r2SCAN gives an O atom (bonded to 2 In and 2 Ga; 2.44 Å from the defect) at an O vacancy holding one H (charge +1; as H on metal; the missing O was bonded to 3 In and 1 Ga; nearest metals Ga at 2.0 Å, In at 2.1 Å, In at 2.2 Å, In at 2.4 Å and In at 3.6 Å) in amorphous In-Ga mixed oxide with a molar In-to-Ga ratio of 3:1 (remark: not checked against measurements; a learned potential made the glass; without the cell's charged background, about 0.2 eV higher per unit of positive charge; with the core hole its sign may differ) an initial-state O 1s binding-energy shift (relative to its element's mean in the defect-free film) of 0.20 eV and an initial-state O 1s binding-energy shift (relative to the same atom without the defect) of 0.38 eV.

r2SCAN gives an O atom (bonded to 4 In; to 3 In without the defect; 2.61 Å from the defect) at interstitial H (charge -1; as H on metal; nearest metals Ga at 1.8 Å, In at 1.9 Å, Zn at 3.0 Å, In at 3.4 Å and In at 3.4 Å) in amorphous In-Ga-Zn oxide (In:Ga:Zn = 3:1:1) (remark: not checked against measurements; a learned potential made the glass; usually not the lowest form at this charge; without the cell's charged background, about 0.2 eV higher per unit of positive charge; with the core hole its sign may differ) an initial-state O 1s binding-energy shift (relative to its element's mean in the defect-free film) of -0.33 eV and an initial-state O 1s binding-energy shift (relative to the same atom without the defect) of -0.30 eV.

r2SCAN gives an O atom (bonded to 3 In and 1 Zn; 3.14 Å from the defect) at two interstitial H from a split H2 (charge 0; as one H on metal and a hydroxyl; the metals nearest to either H are Zn at 1.6 Å, Zn at 2.4 Å, In at 2.5 Å, Zn at 2.6 Å and In at 2.7 Å) in amorphous In-Zn mixed oxide with a molar In-to-Zn ratio of 2:1 (remark: not checked against measurements; a learned potential made the glass; with the core hole its sign may differ) an initial-state O 1s binding-energy shift (relative to its element's mean in the defect-free film) of 0.16 eV and an initial-state O 1s binding-energy shift (relative to the same atom without the defect) of -0.02 eV.

r2SCAN gives an O atom (bonded to 1 Ga and 3 Zn; 3.10 Å from the defect) at interstitial H (charge -1; as a hydroxyl; nearest metals Zn at 2.5 Å, Zn at 2.5 Å, Zn at 2.7 Å, Ga at 2.8 Å and In at 3.1 Å) in a-InGaZnO (In:Ga:Zn = 1:1:2) (remark: not checked against measurements; a learned potential made the glass; it may ionize in a larger cell; metals trap two of the electrons, and in HSE06 such forms are almost never as stable as charge +1; includes a lasting rearrangement of the glass; without the cell's charged background, about 0.2 eV higher per unit of positive charge; with the core hole its sign may differ) an initial-state O 1s binding-energy shift (relative to its element's mean in the defect-free film) of -0.26 eV and an initial-state O 1s binding-energy shift (relative to the same atom without the defect) of -0.71 eV.

r2SCAN predicts that an O atom (bonded to 3 Ga and 1 Zn; to 2 Ga and 1 Zn without the defect; 2.07 Å from the defect) at an O vacancy (charge +2; the missing O was bonded to 3 Ga; nearest metals Ga at 2.0 Å, Ga at 2.1 Å, Ga at 2.7 Å, Ga at 2.9 Å and Ga at 3.3 Å) in amorphous Ga-Zn oxide (Ga:Zn = 5:1) (remark: not checked against measurements; a learned potential made the glass; includes a lasting rearrangement of the glass; without the cell's charged background, about 0.2 eV higher per unit of positive charge; with the core hole its sign may differ) has an initial-state O 1s binding-energy shift (relative to its element's mean in the defect-free film) of -0.09 eV and an initial-state O 1s binding-energy shift (relative to the same atom without the defect) of 0.03 eV.

r2SCAN predicts that an O atom (bonded to 2 In and 1 Ga; 1.75 Å from the defect) at interstitial H (charge -1; as a hydroxyl; nearest metals In at 2.5 Å, In at 2.7 Å, In at 2.7 Å, In at 2.7 Å and In at 2.8 Å) in amorphous In-Ga mixed oxide with a molar In-to-Ga ratio of 2:1 (remark: not checked against measurements; a learned potential made the glass; metals trap two of the electrons, and in HSE06 such forms are almost never as stable as charge +1; includes a lasting rearrangement of the glass; without the cell's charged background, about 0.2 eV higher per unit of positive charge; with the core hole its sign may differ) has an initial-state O 1s binding-energy shift (relative to its element's mean in the defect-free film) of 0.03 eV and an initial-state O 1s binding-energy shift (relative to the same atom without the defect) of 0.23 eV.

r2SCAN predicts that an O atom (bonded to 2 In and 1 Ga; 3.20 Å from the defect) at an O vacancy (charge +2; the missing O was bonded to 1 In and 2 Ga; nearest metals Ga at 2.1 Å, Ga at 2.2 Å, In at 2.9 Å, In at 3.3 Å and Ga at 3.4 Å) in amorphous In-Ga mixed oxide with a molar In-to-Ga ratio of 1:2 (remark: not checked against measurements; a learned potential made the glass; without the cell's charged background, about 0.2 eV higher per unit of positive charge; with the core hole its sign may differ) has an initial-state O 1s binding-energy shift (relative to its element's mean in the defect-free film) of 0.20 eV and an initial-state O 1s binding-energy shift (relative to the same atom without the defect) of 0.56 eV.

r2SCAN predicts that an O atom (bonded to 1 In and 3 Zn; 3.10 Å from the defect) at an O vacancy with one H 2.8 Å away (charge -1; as H on metal; the missing O was bonded to 1 In, 1 Ga and 2 Zn; the metals nearest to the vacant site are Ga at 1.5 Å, In at 1.8 Å, Zn at 2.7 Å, Zn at 2.9 Å and Zn at 3.0 Å) in a-InGaZnO (In:Ga:Zn = 3:1:2) (remark: not checked against measurements; a learned potential made the glass; it may ionize in a larger cell; metals trap two of the electrons, and in HSE06 such forms are almost never as stable as charge +1; without the cell's charged background, about 0.2 eV higher per unit of positive charge; with the core hole its sign may differ) has an initial-state O 1s binding-energy shift (relative to its element's mean in the defect-free film) of 0.31 eV and an initial-state O 1s binding-energy shift (relative to the same atom without the defect) of 0.14 eV.

r2SCAN predicts that an O atom (bonded to 3 Ga; 2.44 Å from the defect) at an O vacancy (charge 0; the missing O was bonded to 1 Ga and 3 Zn; nearest metals Zn at 1.2 Å, Ga at 1.4 Å, Zn at 3.0 Å, Zn at 3.2 Å and Ga at 3.2 Å) in a-InGaZnO (In:Ga:Zn = 1:3:2) (remark: not checked against measurements; a learned potential made the glass; includes a lasting rearrangement of the glass; with the core hole its sign may differ) has an initial-state O 1s binding-energy shift (relative to its element's mean in the defect-free film) of -0.06 eV and an initial-state O 1s binding-energy shift (relative to the same atom without the defect) of 0.30 eV.

r2SCAN gives an O atom (bonded to 1 In, 1 Ga and 2 Zn; 3.90 Å from the defect) at interstitial H (charge +1; as a hydroxyl; nearest metals Zn at 2.5 Å, Zn at 2.5 Å, Ga at 2.5 Å, In at 2.7 Å and In at 3.2 Å) in a-InGaZnO (In:Ga:Zn = 2:1:2) (remark: not checked against measurements; a learned potential made the glass; without the cell's charged background, about 0.2 eV higher per unit of positive charge; with the core hole its sign may differ) an initial-state O 1s binding-energy shift (relative to its element's mean in the defect-free film) of 0.38 eV and an initial-state O 1s binding-energy shift (relative to the same atom without the defect) of 0.10 eV.

r2SCAN gives an O atom (bonded to 1 In and 3 Zn; 3.52 Å from the defect) at an O vacancy with one H 4.1 Å away (charge -1; as H on metal; the missing O was bonded to 1 In and 3 Zn; the metals nearest to the vacant site are In at 1.4 Å, Zn at 1.8 Å, Zn at 2.1 Å, Zn at 2.7 Å and Zn at 3.3 Å) in amorphous In-Zn mixed oxide with a molar In-to-Zn ratio of 1:3 (remark: not checked against measurements; a learned potential made the glass; it may ionize in a larger cell; metals trap two of the electrons, and in HSE06 such forms are almost never as stable as charge +1; without the cell's charged background, about 0.2 eV higher per unit of positive charge; with the core hole its sign may differ) an initial-state O 1s binding-energy shift (relative to its element's mean in the defect-free film) of -0.23 eV and an initial-state O 1s binding-energy shift (relative to the same atom without the defect) of -0.14 eV.

r2SCAN predicts that an O atom (bonded to 1 Ga and 2 Zn; 2.86 Å from the defect) at two interstitial H from a split H2 (charge 0; as one H on metal and a hydroxyl; the metals nearest to either H are Zn at 1.7 Å, Zn at 1.8 Å, Ga at 2.3 Å, Zn at 2.5 Å and In at 2.7 Å) in a-InGaZnO (In:Ga:Zn = 1:3:6) (remark: not checked against measurements; a learned potential made the glass; with the core hole its sign may differ) has an initial-state O 1s binding-energy shift (relative to its element's mean in the defect-free film) of -0.49 eV and an initial-state O 1s binding-energy shift (relative to the same atom without the defect) of 0.34 eV.

r2SCAN predicts that an O atom (neighbours Ga at 1.84 Å (which has 4 O), Zn at 1.93 Å (4 O), Zn at 1.96 Å (4 O); 3.05 Å from the defect) at an O vacancy holding one H (charge +1; as H on metal; the missing O was bonded to 4 Zn; nearest metals Zn at 1.9 Å, Zn at 2.0 Å, Zn at 2.0 Å, Zn at 2.4 Å and Zn at 3.1 Å) in amorphous Ga-Zn oxide (Ga:Zn = 1:5) (remark: not checked against measurements; a learned potential made the glass; without the cell's charged background, about 0.2 eV higher per unit of positive charge; with the core hole its sign may differ) has an initial-state O 1s binding-energy shift (relative to its element's mean in the defect-free film) of -0.05 eV and an initial-state O 1s binding-energy shift (relative to the same atom without the defect) of -0.52 eV.

r2SCAN predicts that an O atom (bonded to 3 In and 1 Zn; to 2 In and 1 Zn without the defect; 3.71 Å from the defect) at an O vacancy with one H 3.6 Å away (charge -1; as H on metal; the missing O was bonded to 2 In, 1 Ga and 1 Zn; the metals nearest to the vacant site are Zn at 1.8 Å, In at 1.8 Å, Zn at 2.5 Å, In at 2.7 Å and In at 3.5 Å) in a-InGaZnO (In:Ga:Zn = 4:1:1) (remark: not checked against measurements; a learned potential made the glass; it may ionize in a larger cell; metals trap two of the electrons, and in HSE06 such forms are almost never as stable as charge +1; without the cell's charged background, about 0.2 eV higher per unit of positive charge; with the core hole its sign may differ) has an initial-state O 1s binding-energy shift (relative to its element's mean in the defect-free film) of -0.33 eV and an initial-state O 1s binding-energy shift (relative to the same atom without the defect) of 0.12 eV.

r2SCAN gives an O atom (bonded to 3 In; to 4 In without the defect; 3.78 Å from the defect) at interstitial H (charge -1; as H on metal; nearest metals In at 1.9 Å, In at 2.1 Å, In at 2.9 Å, In at 3.3 Å and In at 3.4 Å) in non-crystalline In2O3 (remark: not checked against measurements; a learned potential made the glass; usually not the lowest form at this charge; without the cell's charged background, about 0.2 eV higher per unit of positive charge; with the core hole its sign may differ) an initial-state O 1s binding-energy shift (relative to its element's mean in the defect-free film) of -0.69 eV and an initial-state O 1s binding-energy shift (relative to the same atom without the defect) of -0.30 eV.

r2SCAN predicts that an O atom (bonded to 4 Zn; 3.39 Å from the defect) at an O vacancy holding one H (charge -1; as H on metal; the missing O was bonded to 1 In, 1 Ga and 2 Zn; nearest metals Ga at 1.5 Å, Zn at 1.9 Å, In at 2.0 Å, Zn at 2.7 Å and Zn at 2.8 Å) in a-InGaZnO (In:Ga:Zn = 5:1:6) (remark: not checked against measurements; a learned potential made the glass; it may ionize in a larger cell; metals trap two of the electrons, and in HSE06 such forms are almost never as stable as charge +1; without the cell's charged background, about 0.2 eV higher per unit of positive charge; with the core hole its sign may differ) has an initial-state O 1s binding-energy shift (relative to its element's mean in the defect-free film) of -0.28 eV and an initial-state O 1s binding-energy shift (relative to the same atom without the defect) of 0.06 eV.